Simulation summary

At the HSE06@PBE level, LaYAl2O6 (space group R32) shows a computed E_gap of 6.68 eV.
At the BLYP level, cubic LaAlO3 (space group Pm-3m) (at 9 GPa) shows a computed smallest direct gap of 3.819 eV. In experiments on LaAlO3 (perovskite, R-3c) at ambient pressure, the band gap is 5.6 eV.
According to PBEsol, AlScGaInSe6 (space group R3, rhombohedral) has a volume of 22.6 Å³ per atom.
According to HSE06, TiO2 (anatase) (under an applied pressure of 12 GPa) has a computed smallest direct gap of 4.003 eV. Measurements on TiO2 (anatase, I41/amd) at ambient pressure find a smallest direct gap of 3.5 eV.
At the r2SCAN level, Al2Ga2InAs5 (space group Cm, monoclinic) shows a conduction-band effective mass of 0.08 m₀.
According to r2SCAN, GaIn3Sb4 (space group Cm, monoclinic) has a volume of 33.6 Å³ per atom.
At the PBEsol level, CuAu-ordered GaAlN2 (space group P-4m2) (-1% uniaxial strain along [001]) (remark: without LO-TO splitting) shows a highest Γ-point phonon frequency of 688 cm-1.
At the PBE level, ReMo3S5Se3 (space group P3m1, trigonal) (-0.8% (0001) biaxial strain) shows a computed E_gap of 0.00 eV.